Relaxed structures from a DFT study of an adlayer of CH3O on Rh(100)

They can include metastable forms and reference structures, such as a clean host or a free molecule. Learned potentials proposed many of the starting structures, and made any amorphous part.

A slab (CH3ORh80), relaxed in rev-vdW-DF2 with the first 48 atoms held:
85
Lattice="10.7803 0 0 0 10.7803 0 0 0 25" pbc="T T F"
Rh 0 0 6
Rh 2.695 0 6
Rh 5.39 0 6
Rh 8.085 0 6
Rh 0 2.695 6
Rh 2.695 2.695 6
Rh 5.39 2.695 6
Rh 8.085 2.695 6
Rh 0 5.39 6
Rh 2.695 5.39 6
Rh 5.39 5.39 6
Rh 8.085 5.39 6
Rh 0 8.085 6
Rh 2.695 8.085 6
Rh 5.39 8.085 6
Rh 8.085 8.085 6
Rh 1.347 1.347 7.906
Rh 4.043 1.347 7.906
Rh 6.738 1.347 7.906
Rh 9.433 1.347 7.906
Rh 1.347 4.043 7.906
Rh 4.043 4.043 7.906
Rh 6.738 4.043 7.906
Rh 9.433 4.043 7.906
Rh 1.347 6.738 7.906
Rh 4.043 6.738 7.906
Rh 6.738 6.738 7.906
Rh 9.433 6.738 7.906
Rh 1.347 9.433 7.906
Rh 4.043 9.433 7.906
Rh 6.738 9.433 7.906
Rh 9.433 9.433 7.906
Rh 0 0 9.811
Rh 2.695 0 9.811
Rh 5.39 0 9.811
Rh 8.085 0 9.811
Rh 0 2.695 9.811
Rh 2.695 2.695 9.811
Rh 5.39 2.695 9.811
Rh 8.085 2.695 9.811
Rh 0 5.39 9.811
Rh 2.695 5.39 9.811
Rh 5.39 5.39 9.811
Rh 8.085 5.39 9.811
Rh 0 8.085 9.811
Rh 2.695 8.085 9.811
Rh 5.39 8.085 9.811
Rh 8.085 8.085 9.811
Rh 1.347 1.347 11.728
Rh 4.047 1.349 11.726
Rh 6.738 1.347 11.728
Rh 9.429 1.349 11.726
Rh 1.347 4.039 11.746
Rh 6.738 4.043 11.733
Rh 4.032 4.05 11.745
Rh 9.443 4.05 11.745
Rh 1.347 6.744 11.739
Rh 4.031 6.725 11.744
Rh 6.738 6.738 11.731
Rh 9.445 6.725 11.744
Rh 1.347 9.436 11.725
Rh 4.047 9.428 11.724
Rh 6.738 9.433 11.729
Rh 9.428 9.428 11.724
Rh 2.705 2.671 13.548
Rh 10.771 2.671 13.548
Rh 2.705 8.108 13.548
Rh 10.771 8.108 13.548
Rh 5.389 -0.001 13.553
Rh 8.086 -0.001 13.553
Rh 5.394 2.692 13.555
Rh 8.081 2.692 13.555
Rh 2.749 5.403 13.638
Rh 5.399 5.391 13.557
Rh 8.076 5.391 13.557
Rh 10.726 5.402 13.637
Rh 5.395 8.088 13.555
Rh 8.081 8.088 13.555
Rh -0.001 10.777 13.551
Rh 2.696 10.777 13.551
O 1.347 5.278 15.146
H 1.347 7.247 15.879
C 1.347 6.196 16.238
H 0.446 6.022 16.847
H 2.248 6.023 16.847

A slab (CH3ORh80), relaxed in rev-vdW-DF2 with the first 48 atoms held:
85
Lattice="10.7803 0 0 0 10.7803 0 0 0 25" pbc="T T F"
Rh 0 0 6
Rh 2.695 0 6
Rh 5.39 0 6
Rh 8.085 0 6
Rh 0 2.695 6
Rh 2.695 2.695 6
Rh 5.39 2.695 6
Rh 8.085 2.695 6
Rh 0 5.39 6
Rh 2.695 5.39 6
Rh 5.39 5.39 6
Rh 8.085 5.39 6
Rh 0 8.085 6
Rh 2.695 8.085 6
Rh 5.39 8.085 6
Rh 8.085 8.085 6
Rh 1.347 1.347 7.906
Rh 4.043 1.347 7.906
Rh 6.738 1.347 7.906
Rh 9.433 1.347 7.906
Rh 1.347 4.043 7.906
Rh 4.043 4.043 7.906
Rh 6.738 4.043 7.906
Rh 9.433 4.043 7.906
Rh 1.347 6.738 7.906
Rh 4.043 6.738 7.906
Rh 6.738 6.738 7.906
Rh 9.433 6.738 7.906
Rh 1.347 9.433 7.906
Rh 4.043 9.433 7.906
Rh 6.738 9.433 7.906
Rh 9.433 9.433 7.906
Rh 0 0 9.811
Rh 2.695 0 9.811
Rh 5.39 0 9.811
Rh 8.085 0 9.811
Rh 0 2.695 9.811
Rh 2.695 2.695 9.811
Rh 5.39 2.695 9.811
Rh 8.085 2.695 9.811
Rh 0 5.39 9.811
Rh 2.695 5.39 9.811
Rh 5.39 5.39 9.811
Rh 8.085 5.39 9.811
Rh 0 8.085 9.811
Rh 2.695 8.085 9.811
Rh 5.39 8.085 9.811
Rh 8.085 8.085 9.811
Rh 1.36 1.348 11.723
Rh 4.042 1.348 11.727
Rh 6.725 1.348 11.723
Rh 9.431 1.35 11.717
Rh 4.041 4.047 11.73
Rh 9.432 4.055 11.724
Rh 1.351 6.739 11.731
Rh 4.042 6.739 11.731
Rh 6.734 6.74 11.73
Rh 9.433 6.738 11.727
Rh 4.043 9.43 11.731
Rh 9.433 9.421 11.722
Rh 1.332 4.028 11.755
Rh 6.75 4.031 11.751
Rh 1.333 9.448 11.756
Rh 6.753 9.449 11.757
Rh 2.71 0 13.558
Rh 5.376 0.001 13.558
Rh 0.014 2.714 13.571
Rh 2.71 2.695 13.558
Rh 5.374 2.696 13.557
Rh 8.063 2.719 13.563
Rh -0.001 5.405 13.558
Rh 2.697 5.393 13.559
Rh 5.387 5.393 13.558
Rh 8.085 5.407 13.557
Rh 0 8.071 13.558
Rh 2.698 8.082 13.559
Rh 5.387 8.083 13.559
Rh 8.085 8.071 13.558
Rh 0.021 10.762 13.576
Rh 8.067 10.768 13.575
O 9.477 1.259 14.818
C 9.499 1.21 16.267
H 9.336 0.174 16.596
H 10.477 1.566 16.622
H 8.701 1.858 16.656

A slab (CH3ORh80), relaxed in rev-vdW-DF2 with the first 48 atoms held:
85
Lattice="10.7803 0 0 0 10.7803 0 0 0 25" pbc="T T F"
Rh 0 0 6
Rh 2.695 0 6
Rh 5.39 0 6
Rh 8.085 0 6
Rh 0 2.695 6
Rh 2.695 2.695 6
Rh 5.39 2.695 6
Rh 8.085 2.695 6
Rh 0 5.39 6
Rh 2.695 5.39 6
Rh 5.39 5.39 6
Rh 8.085 5.39 6
Rh 0 8.085 6
Rh 2.695 8.085 6
Rh 5.39 8.085 6
Rh 8.085 8.085 6
Rh 1.347 1.347 7.906
Rh 4.043 1.347 7.906
Rh 6.738 1.347 7.906
Rh 9.433 1.347 7.906
Rh 1.347 4.043 7.906
Rh 4.043 4.043 7.906
Rh 6.738 4.043 7.906
Rh 9.433 4.043 7.906
Rh 1.347 6.738 7.906
Rh 4.043 6.738 7.906
Rh 6.738 6.738 7.906
Rh 9.433 6.738 7.906
Rh 1.347 9.433 7.906
Rh 4.043 9.433 7.906
Rh 6.738 9.433 7.906
Rh 9.433 9.433 7.906
Rh 0 0 9.811
Rh 2.695 0 9.811
Rh 5.39 0 9.811
Rh 8.085 0 9.811
Rh 0 2.695 9.811
Rh 2.695 2.695 9.811
Rh 5.39 2.695 9.811
Rh 8.085 2.695 9.811
Rh 0 5.39 9.811
Rh 2.695 5.39 9.811
Rh 5.39 5.39 9.811
Rh 8.085 5.39 9.811
Rh 0 8.085 9.811
Rh 2.695 8.085 9.811
Rh 5.39 8.085 9.811
Rh 8.085 8.085 9.811
Rh 1.343 1.343 11.724
Rh 6.742 1.343 11.724
Rh 9.433 1.348 11.729
Rh 4.043 1.351 11.725
Rh 1.343 4.044 11.726
Rh 4.043 4.042 11.728
Rh 6.742 4.044 11.726
Rh 9.433 4.042 11.728
Rh 1.358 6.745 11.745
Rh 4.043 6.734 11.746
Rh 6.727 6.745 11.745
Rh 9.433 6.738 11.733
Rh 1.359 9.42 11.744
Rh 4.043 9.439 11.739
Rh 6.726 9.42 11.744
Rh 9.433 9.433 11.731
Rh 2.686 0.022 13.548
Rh 5.4 0.022 13.547
Rh 2.686 5.366 13.548
Rh 5.4 5.366 13.548
Rh 8.09 0.003 13.555
Rh 10.776 0.003 13.555
Rh 0.001 2.694 13.553
Rh 2.695 2.692 13.551
Rh 5.391 2.692 13.551
Rh 8.084 2.694 13.553
Rh 8.089 5.387 13.555
Rh 10.776 5.387 13.555
Rh 2.641 8.098 13.638
Rh 5.444 8.098 13.637
Rh 8.095 8.086 13.557
Rh 10.771 8.086 13.557
O 4.043 7.967 15.145
H 4.03 9.93 15.891
C 4.04 8.876 16.243
H 4.945 8.706 16.847
H 3.143 8.691 16.855

A slab (C3H9O3Rh80), relaxed in rev-vdW-DF2 with the first 48 atoms held:
95
Lattice="10.7803 0 0 0 10.7803 0 0 0 25" pbc="T T F"
Rh 0 0 6
Rh 2.695 0 6
Rh 5.39 0 6
Rh 8.085 0 6
Rh 0 2.695 6
Rh 2.695 2.695 6
Rh 5.39 2.695 6
Rh 8.085 2.695 6
Rh 0 5.39 6
Rh 2.695 5.39 6
Rh 5.39 5.39 6
Rh 8.085 5.39 6
Rh 0 8.085 6
Rh 2.695 8.085 6
Rh 5.39 8.085 6
Rh 8.085 8.085 6
Rh 1.347 1.347 7.906
Rh 4.043 1.347 7.906
Rh 6.738 1.347 7.906
Rh 9.433 1.347 7.906
Rh 1.347 4.043 7.906
Rh 4.043 4.043 7.906
Rh 6.738 4.043 7.906
Rh 9.433 4.043 7.906
Rh 1.347 6.738 7.906
Rh 4.043 6.738 7.906
Rh 6.738 6.738 7.906
Rh 9.433 6.738 7.906
Rh 1.347 9.433 7.906
Rh 4.043 9.433 7.906
Rh 6.738 9.433 7.906
Rh 9.433 9.433 7.906
Rh 0 0 9.811
Rh 2.695 0 9.811
Rh 5.39 0 9.811
Rh 8.085 0 9.811
Rh 0 2.695 9.811
Rh 2.695 2.695 9.811
Rh 5.39 2.695 9.811
Rh 8.085 2.695 9.811
Rh 0 5.39 9.811
Rh 2.695 5.39 9.811
Rh 5.39 5.39 9.811
Rh 8.085 5.39 9.811
Rh 0 8.085 9.811
Rh 2.695 8.085 9.811
Rh 5.39 8.085 9.811
Rh 8.085 8.085 9.811
Rh 4.056 1.336 11.74
Rh 9.421 1.337 11.743
Rh 1.341 1.352 11.734
Rh 6.744 1.359 11.738
Rh 1.341 4.031 11.731
Rh 4.038 4.039 11.716
Rh 6.745 4.035 11.726
Rh 9.438 4.045 11.725
Rh 1.343 6.741 11.729
Rh 4.039 6.74 11.719
Rh 6.744 6.742 11.729
Rh 9.438 6.74 11.727
Rh 1.339 9.422 11.736
Rh 4.053 9.44 11.737
Rh 6.744 9.418 11.745
Rh 9.421 9.447 11.741
Rh 0.021 0 13.538
Rh 5.375 2.717 13.545
Rh 0.024 5.39 13.531
Rh 2.706 5.389 13.55
Rh 5.379 5.387 13.546
Rh 8.062 5.391 13.527
Rh 5.375 8.061 13.545
Rh 2.691 0 13.553
Rh 5.327 0.01 13.638
Rh 8.114 0.012 13.608
Rh 0.057 2.703 13.636
Rh 2.698 2.697 13.552
Rh 8.049 2.728 13.617
Rh 0.061 8.092 13.632
Rh 2.701 8.082 13.552
Rh 8.046 8.07 13.616
O 9.44 7.928 15.146
O 9.436 2.658 15.166
O 6.729 10.669 15.155
H 9.456 4.686 15.726
H 6.579 1.847 15.896
H 9.561 9.882 15.907
C 6.711 0.802 16.246
C 9.445 3.664 16.172
C 9.445 8.832 16.247
H 7.667 0.73 16.793
H 10.344 3.54 16.798
H 8.539 3.561 16.794
H 8.492 8.736 16.793
H 5.877 0.536 16.915
H 10.286 8.573 16.911

A slab (C3H9O3Rh80), relaxed in rev-vdW-DF2 with the first 48 atoms held:
95
Lattice="10.7803 0 0 0 10.7803 0 0 0 25" pbc="T T F"
Rh 0 0 6
Rh 2.695 0 6
Rh 5.39 0 6
Rh 8.085 0 6
Rh 0 2.695 6
Rh 2.695 2.695 6
Rh 5.39 2.695 6
Rh 8.085 2.695 6
Rh 0 5.39 6
Rh 2.695 5.39 6
Rh 5.39 5.39 6
Rh 8.085 5.39 6
Rh 0 8.085 6
Rh 2.695 8.085 6
Rh 5.39 8.085 6
Rh 8.085 8.085 6
Rh 1.347 1.347 7.906
Rh 4.043 1.347 7.906
Rh 6.738 1.347 7.906
Rh 9.433 1.347 7.906
Rh 1.347 4.043 7.906
Rh 4.043 4.043 7.906
Rh 6.738 4.043 7.906
Rh 9.433 4.043 7.906
Rh 1.347 6.738 7.906
Rh 4.043 6.738 7.906
Rh 6.738 6.738 7.906
Rh 9.433 6.738 7.906
Rh 1.347 9.433 7.906
Rh 4.043 9.433 7.906
Rh 6.738 9.433 7.906
Rh 9.433 9.433 7.906
Rh 0 0 9.811
Rh 2.695 0 9.811
Rh 5.39 0 9.811
Rh 8.085 0 9.811
Rh 0 2.695 9.811
Rh 2.695 2.695 9.811
Rh 5.39 2.695 9.811
Rh 8.085 2.695 9.811
Rh 0 5.39 9.811
Rh 2.695 5.39 9.811
Rh 5.39 5.39 9.811
Rh 8.085 5.39 9.811
Rh 0 8.085 9.811
Rh 2.695 8.085 9.811
Rh 5.39 8.085 9.811
Rh 8.085 8.085 9.811
Rh 4.042 1.346 11.719
Rh 9.446 1.362 11.742
Rh 1.36 4.023 11.748
Rh 4.045 4.047 11.723
Rh 6.725 4.022 11.731
Rh 9.427 4.04 11.734
Rh 1.338 6.726 11.737
Rh 4.041 6.739 11.71
Rh 6.742 6.745 11.717
Rh 9.444 6.721 11.735
Rh 1.341 9.434 11.724
Rh 4.043 9.423 11.727
Rh 6.744 9.435 11.721
Rh 9.433 9.434 11.722
Rh 1.361 1.349 11.773
Rh 6.718 1.335 11.753
Rh 2.709 5.404 13.533
Rh 5.402 5.4 13.536
Rh 8.068 5.4 13.544
Rh 2.674 8.049 13.549
Rh 5.415 8.046 13.549
Rh 10.759 2.646 13.637
Rh 2.674 2.703 13.61
Rh 5.446 2.721 13.635
Rh 8.074 2.688 13.552
Rh 10.764 5.439 13.637
Rh 8.095 8.087 13.551
Rh 10.766 8.091 13.553
Rh 2.659 10.769 13.584
Rh 5.429 10.774 13.584
Rh 8.097 10.772 13.556
Rh 10.764 10.767 13.559
O 4.048 9.955 14.953
O 4.043 2.612 15.166
O 0.102 4.047 15.164
H 4.022 4.613 15.807
H 8.898 4.039 15.855
C 3.991 3.578 16.212
C 9.943 4.049 16.234
C 4.048 10.312 16.343
H 4.047 0.628 16.451
H 3.053 3.445 16.777
H 10.095 4.956 16.842
H 3.148 9.886 16.814
H 4.948 9.888 16.814
H 10.107 3.152 16.854
H 4.856 3.431 16.88

A slab (C3H9O3Rh80), relaxed in rev-vdW-DF2 with the first 48 atoms held:
95
Lattice="10.7803 0 0 0 10.7803 0 0 0 25" pbc="T T F"
Rh 0 0 6
Rh 2.695 0 6
Rh 5.39 0 6
Rh 8.085 0 6
Rh 0 2.695 6
Rh 2.695 2.695 6
Rh 5.39 2.695 6
Rh 8.085 2.695 6
Rh 0 5.39 6
Rh 2.695 5.39 6
Rh 5.39 5.39 6
Rh 8.085 5.39 6
Rh 0 8.085 6
Rh 2.695 8.085 6
Rh 5.39 8.085 6
Rh 8.085 8.085 6
Rh 1.347 1.347 7.906
Rh 4.043 1.347 7.906
Rh 6.738 1.347 7.906
Rh 9.433 1.347 7.906
Rh 1.347 4.043 7.906
Rh 4.043 4.043 7.906
Rh 6.738 4.043 7.906
Rh 9.433 4.043 7.906
Rh 1.347 6.738 7.906
Rh 4.043 6.738 7.906
Rh 6.738 6.738 7.906
Rh 9.433 6.738 7.906
Rh 1.347 9.433 7.906
Rh 4.043 9.433 7.906
Rh 6.738 9.433 7.906
Rh 9.433 9.433 7.906
Rh 0 0 9.811
Rh 2.695 0 9.811
Rh 5.39 0 9.811
Rh 8.085 0 9.811
Rh 0 2.695 9.811
Rh 2.695 2.695 9.811
Rh 5.39 2.695 9.811
Rh 8.085 2.695 9.811
Rh 0 5.39 9.811
Rh 2.695 5.39 9.811
Rh 5.39 5.39 9.811
Rh 8.085 5.39 9.811
Rh 0 8.085 9.811
Rh 2.695 8.085 9.811
Rh 5.39 8.085 9.811
Rh 8.085 8.085 9.811
Rh 4.047 1.348 11.741
Rh 9.429 1.349 11.722
Rh 1.356 4.025 11.746
Rh 6.729 4.029 11.736
Rh 9.444 4.049 11.737
Rh 4.031 4.057 11.744
Rh 1.337 6.745 11.717
Rh 4.029 6.724 11.723
Rh 6.747 6.738 11.709
Rh 9.444 6.725 11.733
Rh 4.048 9.423 11.726
Rh 6.731 9.448 11.731
Rh 9.428 9.431 11.716
Rh 1.356 9.453 11.726
Rh 1.372 1.348 11.756
Rh 6.715 1.347 11.755
Rh 10.761 2.677 13.549
Rh 5.408 5.418 13.539
Rh 2.692 8.079 13.523
Rh 5.409 8.058 13.535
Rh 8.085 8.083 13.549
Rh 10.763 8.107 13.541
Rh 10.765 10.773 13.55
Rh 2.645 2.707 13.618
Rh 5.459 2.729 13.632
Rh 8.097 2.697 13.554
Rh 2.728 5.436 13.615
Rh 8.08 5.395 13.551
Rh 10.721 5.403 13.634
Rh 2.635 10.742 13.628
Rh 5.452 10.741 13.629
Rh 8.099 10.775 13.553
O 4.05 2.694 15.123
O 4.046 10.742 15.131
O 1.338 5.329 15.16
H 1.288 7.328 15.803
H 4.063 8.741 15.764
H 4.2 4.642 15.883
C 4.067 3.592 16.222
C 1.314 6.291 16.207
C 4.051 9.779 16.173
H 3.112 3.51 16.767
H 0.417 6.127 16.826
H 2.219 6.173 16.827
H 3.145 9.91 16.788
H 4.949 9.926 16.795
H 4.903 3.319 16.886

A slab (C3H9O3Rh80), relaxed in rev-vdW-DF2 with the first 48 atoms held:
95
Lattice="10.7803 0 0 0 10.7803 0 0 0 25" pbc="T T F"
Rh 0 0 6
Rh 2.695 0 6
Rh 5.39 0 6
Rh 8.085 0 6
Rh 0 2.695 6
Rh 2.695 2.695 6
Rh 5.39 2.695 6
Rh 8.085 2.695 6
Rh 0 5.39 6
Rh 2.695 5.39 6
Rh 5.39 5.39 6
Rh 8.085 5.39 6
Rh 0 8.085 6
Rh 2.695 8.085 6
Rh 5.39 8.085 6
Rh 8.085 8.085 6
Rh 1.347 1.347 7.906
Rh 4.043 1.347 7.906
Rh 6.738 1.347 7.906
Rh 9.433 1.347 7.906
Rh 1.347 4.043 7.906
Rh 4.043 4.043 7.906
Rh 6.738 4.043 7.906
Rh 9.433 4.043 7.906
Rh 1.347 6.738 7.906
Rh 4.043 6.738 7.906
Rh 6.738 6.738 7.906
Rh 9.433 6.738 7.906
Rh 1.347 9.433 7.906
Rh 4.043 9.433 7.906
Rh 6.738 9.433 7.906
Rh 9.433 9.433 7.906
Rh 0 0 9.811
Rh 2.695 0 9.811
Rh 5.39 0 9.811
Rh 8.085 0 9.811
Rh 0 2.695 9.811
Rh 2.695 2.695 9.811
Rh 5.39 2.695 9.811
Rh 8.085 2.695 9.811
Rh 0 5.39 9.811
Rh 2.695 5.39 9.811
Rh 5.39 5.39 9.811
Rh 8.085 5.39 9.811
Rh 0 8.085 9.811
Rh 2.695 8.085 9.811
Rh 5.39 8.085 9.811
Rh 8.085 8.085 9.811
Rh 4.035 1.346 11.708
Rh 6.743 1.337 11.708
Rh 1.33 1.358 11.733
Rh 9.445 1.362 11.729
Rh 1.349 4.047 11.727
Rh 6.742 4.039 11.722
Rh 4.059 4.052 11.725
Rh 9.418 4.054 11.748
Rh 4.05 6.728 11.735
Rh 6.726 6.759 11.744
Rh 1.357 9.426 11.737
Rh 4.037 9.435 11.732
Rh 6.727 9.427 11.733
Rh 9.438 9.431 11.722
Rh 1.347 6.737 11.757
Rh 9.43 6.719 11.754
Rh 2.689 0.022 13.542
Rh 5.399 0.025 13.537
Rh 8.088 0.002 13.546
Rh 2.712 2.687 13.538
Rh 5.377 2.673 13.533
Rh 8.073 2.665 13.534
Rh 2.705 5.377 13.542
Rh 8.099 8.111 13.547
Rh 0.016 2.643 13.634
Rh 0.016 5.435 13.632
Rh 5.347 5.35 13.626
Rh 8.108 5.391 13.612
Rh 2.641 8.078 13.633
Rh 5.431 8.098 13.616
Rh 10.773 8.098 13.557
Rh 10.775 10.774 13.552
O 4.042 8.259 15.143
O 10.668 4.035 15.162
O 6.742 5.457 15.165
H 6.784 3.452 15.795
H 1.865 4.022 15.87
H 3.943 6.329 15.96
C 0.817 4.032 16.24
C 6.802 4.488 16.204
C 4.045 7.388 16.27
H 7.735 4.63 16.774
H 0.66 4.938 16.849
H 4.995 7.513 16.815
H 0.647 3.134 16.857
H 5.933 4.62 16.871
H 3.201 7.66 16.925

A slab (C5H15O5Rh80), relaxed in rev-vdW-DF2 with the first 48 atoms held:
105
Lattice="10.7803 0 0 0 10.7803 0 0 0 25" pbc="T T F"
Rh 0 0 6
Rh 2.695 0 6
Rh 5.39 0 6
Rh 8.085 0 6
Rh 0 2.695 6
Rh 2.695 2.695 6
Rh 5.39 2.695 6
Rh 8.085 2.695 6
Rh 0 5.39 6
Rh 2.695 5.39 6
Rh 5.39 5.39 6
Rh 8.085 5.39 6
Rh 0 8.085 6
Rh 2.695 8.085 6
Rh 5.39 8.085 6
Rh 8.085 8.085 6
Rh 1.347 1.347 7.906
Rh 4.043 1.347 7.906
Rh 6.738 1.347 7.906
Rh 9.433 1.347 7.906
Rh 1.347 4.043 7.906
Rh 4.043 4.043 7.906
Rh 6.738 4.043 7.906
Rh 9.433 4.043 7.906
Rh 1.347 6.738 7.906
Rh 4.043 6.738 7.906
Rh 6.738 6.738 7.906
Rh 9.433 6.738 7.906
Rh 1.347 9.433 7.906
Rh 4.043 9.433 7.906
Rh 6.738 9.433 7.906
Rh 9.433 9.433 7.906
Rh 0 0 9.811
Rh 2.695 0 9.811
Rh 5.39 0 9.811
Rh 8.085 0 9.811
Rh 0 2.695 9.811
Rh 2.695 2.695 9.811
Rh 5.39 2.695 9.811
Rh 8.085 2.695 9.811
Rh 0 5.39 9.811
Rh 2.695 5.39 9.811
Rh 5.39 5.39 9.811
Rh 8.085 5.39 9.811
Rh 0 8.085 9.811
Rh 2.695 8.085 9.811
Rh 5.39 8.085 9.811
Rh 8.085 8.085 9.811
Rh 4.046 1.326 11.742
Rh 9.426 1.329 11.739
Rh 1.339 1.359 11.729
Rh 6.742 1.358 11.729
Rh 1.341 4.033 11.73
Rh 4.032 4.043 11.719
Rh 6.748 4.036 11.722
Rh 9.446 4.053 11.722
Rh 1.342 6.748 11.726
Rh 4.029 6.727 11.723
Rh 6.744 6.74 11.722
Rh 9.445 6.728 11.726
Rh 1.339 9.423 11.733
Rh 4.048 9.441 11.737
Rh 6.746 9.418 11.739
Rh 9.427 9.451 11.738
Rh 2.712 2.692 13.531
Rh 5.382 2.713 13.539
Rh 5.39 5.386 13.542
Rh 8.061 5.388 13.527
Rh 2.715 8.084 13.531
Rh 5.382 8.062 13.54
Rh 2.744 0.006 13.636
Rh 5.336 0.008 13.637
Rh 8.108 0.012 13.608
Rh 10.757 0.012 13.603
Rh 0.027 2.705 13.598
Rh 8.038 2.723 13.613
Rh 2.763 5.395 13.629
Rh 10.761 5.401 13.594
Rh 0.03 8.096 13.595
Rh 8.037 8.069 13.614
O 9.423 2.624 15.168
O 1.366 5.282 15.155
O 9.431 7.935 15.154
O 1.352 10.676 15.168
O 6.728 10.662 15.161
H 1.513 1.881 15.844
H 9.288 4.624 15.802
H 1.516 7.265 15.837
H 6.577 1.847 15.887
H 9.406 9.9 15.896
C 1.375 0.846 16.225
C 6.702 0.803 16.243
C 9.406 3.594 16.205
C 1.392 6.227 16.217
C 9.419 8.847 16.245
H 7.652 0.733 16.802
H 0.418 0.8 16.775
H 10.354 3.544 16.767
H 0.442 6.17 16.777
H 5.861 0.543 16.908
H 2.207 0.599 16.905
H 8.56 3.38 16.882
H 2.235 5.987 16.886
H 8.52 8.661 16.856
H 10.325 8.688 16.856

A slab (C5H15O5Rh80), relaxed in rev-vdW-DF2 with the first 48 atoms held:
105
Lattice="10.7803 0 0 0 10.7803 0 0 0 25" pbc="T T F"
Rh 0 0 6
Rh 2.695 0 6
Rh 5.39 0 6
Rh 8.085 0 6
Rh 0 2.695 6
Rh 2.695 2.695 6
Rh 5.39 2.695 6
Rh 8.085 2.695 6
Rh 0 5.39 6
Rh 2.695 5.39 6
Rh 5.39 5.39 6
Rh 8.085 5.39 6
Rh 0 8.085 6
Rh 2.695 8.085 6
Rh 5.39 8.085 6
Rh 8.085 8.085 6
Rh 1.347 1.347 7.906
Rh 4.043 1.347 7.906
Rh 6.738 1.347 7.906
Rh 9.433 1.347 7.906
Rh 1.347 4.043 7.906
Rh 4.043 4.043 7.906
Rh 6.738 4.043 7.906
Rh 9.433 4.043 7.906
Rh 1.347 6.738 7.906
Rh 4.043 6.738 7.906
Rh 6.738 6.738 7.906
Rh 9.433 6.738 7.906
Rh 1.347 9.433 7.906
Rh 4.043 9.433 7.906
Rh 6.738 9.433 7.906
Rh 9.433 9.433 7.906
Rh 0 0 9.811
Rh 2.695 0 9.811
Rh 5.39 0 9.811
Rh 8.085 0 9.811
Rh 0 2.695 9.811
Rh 2.695 2.695 9.811
Rh 5.39 2.695 9.811
Rh 8.085 2.695 9.811
Rh 0 5.39 9.811
Rh 2.695 5.39 9.811
Rh 5.39 5.39 9.811
Rh 8.085 5.39 9.811
Rh 0 8.085 9.811
Rh 2.695 8.085 9.811
Rh 5.39 8.085 9.811
Rh 8.085 8.085 9.811
Rh 1.337 1.347 11.713
Rh 6.748 1.347 11.714
Rh 9.433 1.35 11.714
Rh 4.043 1.355 11.701
Rh 1.334 4.028 11.736
Rh 6.751 4.028 11.736
Rh 4.043 4.055 11.74
Rh 9.433 4.062 11.741
Rh 1.353 6.754 11.743
Rh 6.732 6.754 11.743
Rh 1.353 9.414 11.731
Rh 4.043 9.433 11.711
Rh 6.732 9.415 11.731
Rh 9.433 9.433 11.711
Rh 4.043 6.713 11.757
Rh 9.433 6.717 11.751
Rh 2.695 0.018 13.529
Rh 5.391 0.019 13.53
Rh 2.709 2.67 13.535
Rh 5.377 2.67 13.535
Rh 0.019 10.777 13.52
Rh 8.066 10.776 13.52
Rh 0.046 2.676 13.608
Rh 8.04 2.676 13.609
Rh 2.736 5.375 13.626
Rh 5.35 5.376 13.627
Rh 8.116 5.399 13.613
Rh 10.749 5.399 13.613
Rh 0.035 8.116 13.622
Rh 2.657 8.122 13.625
Rh 5.428 8.122 13.626
Rh 8.05 8.116 13.621
O 9.435 2.478 15.136
O 1.349 5.231 15.162
O 6.737 5.237 15.163
O 4.043 8.034 15.174
O 9.433 8.053 15.18
H 9.43 10.085 15.736
H 4.044 10.042 15.801
H 1.352 7.181 15.942
H 6.718 7.188 15.939
H 9.419 4.412 15.953
C 4.044 9.007 16.21
C 9.434 9.062 16.18
C 9.436 3.349 16.263
C 1.365 6.123 16.27
C 6.72 6.131 16.27
H 3.143 8.873 16.834
H 4.946 8.871 16.832
H 8.536 8.949 16.812
H 10.34 8.954 16.803
H 8.542 3.138 16.874
H 10.347 3.16 16.855
H 0.475 5.932 16.895
H 2.279 5.94 16.86
H 5.813 5.939 16.868
H 7.617 5.951 16.887
